crystal & symmetry & case & functional & remark & result & lab value \\
\hline
IrNb$_{4}$ & I4/m, no. 87 & - & HISS & without LO-TO splitting & highest-frequency Γ mode without LO–TO splitting 279 1/cm & - \\
GaK$_{4}$Br$_{5}$ & I4, no. 79 & - & DFT (PBEsol) & without LO-TO splitting & highest-frequency Γ mode without LO–TO splitting 127 1/cm & - \\
Br & R-3m & - & r2SCAN+D3(BJ) & - & minimum optical phonon frequency ω$_{min}$ at the Γ point (imaginary modes negative) -28.15 1/cm & - \\
MnHfCl6 & R-3 & - & HISS & doubtful & reciprocal of the direction-averaged inverse hole effective mass 1.353 m_0 & - \\
ZnHg$_{5}$S$_{2}$Te$_{4}$ & P3m1, no. 156 & at the lattice parameters of Cd$_{5}$ZnS$_{2}$Te$_{4}$ & DFT (LDA) & - & calculated energy gap 0.00 eV & - \\
CuNaS & P6$_{3}$/mmc, no. 194 & - & SCAN & - & E$_{f}$ -0.81 eV atom⁻¹ & - \\
ZnCaBaSb$_{2}$ & Cmc2$_{1}$, no. 36 & - & SevenNet-0 (machine-learned potential) & - & E$_{f}$ -0.89 eV atom⁻¹ & - \\
Gd2S3-type Sc$_{2}$O$_{3}$ & Pnma, no. 62 & - & DFT (r2SCAN) & - & low-frequency dielectric constant 30.3 & Sc2O3 (bixbyite, Ia-3): static permittivity 14 \\
Ag$_{2}$AsGaO$_{4}$ & P-3m1, no. 164 & - & hybrid DFT (HSE06) & - & average volume per atom 13.1 Å³ per atom & - \\
ZnWNbTa & I4/mmm, no. 139 & - & hybrid DFT (HSE06) & - & E$_{f}$ -0.04 eV atom⁻¹ & - \\
ordered Cd$_{0.4}$Hg$_{0.6}$S$_{0.2}$Te$_{0.8}$ & Cm, no. 8 & -2.4% strain along the [010] axis, no transverse cell relaxation & PBEsol0+SOC & - & calculated smallest direct gap 0.725 eV; strain energy 4.450 meV/atom; stress along the uniaxial loading direction (positive for tension) -1.912 GPa & - \\
MgAgKS$_{2}$ & P2/c, no. 13 & - & mTASK & doubtful & reciprocal of the direction-averaged inverse hole effective mass 0.744 m_0 & - \\